First-principles data

| crystal | space group | theory | net magnetization [Bohr magnetons per atom] |
|---|---|---|---|
| Cu3MnO12Pb4 | R3 | r²SCAN | 0.00 |
| MgCdI4 | R-3m | vdW-DF3-opt2 | 0.00 |
| BiLiSr | P4/nmm | r²SCAN | 0.00 |
| O2Si | I4/mcm | PBE | 0.00 |
| Tl2SnS3 | P-1 | r²SCAN | 0.00 |
| BaB8C | P4/mmm | PBE | 0.00 |
| BNbTc | Cmcm | r²SCAN | 0.00 |
| Fe3CrO6 | Pc | r²SCAN+U | 0.00 |
| Hf5Si3C | P63/mcm | r²SCAN | 0.00 |
| As4K6Ru | P6_3mc | r²SCAN | 0.00 |
| TlLu2F7 | Cmmm | r²SCAN | 0.00 |
| SrI2·H2O | Pnma | r²SCAN+rVV10 | 0.00 |